Computed values

| formula | symmetry | theory | density of states N(E) averaged over approximately E_F ± 0.4 eV [states/eV per atom] | spin polarization near E_F [%] | maximum site-projected spin moment [μ_B] |
|---|---|---|---|---|---|
| Ta3MoO8 | I4/mmm | DFT (PBEsol) | 0.727 | 28.61 | 1.270 |